DFT results

intermetallic Co2Al(11-20) (P-3m1), film thickness 7.9 Å; DFT (PBEsol); workfunction 4.93 eV
Ti2CrN3 (titanium chromium nitride) (Immm), (010) facet, film thickness 8.4 Å; DFT (PBEsol); workfunction 3.48 eV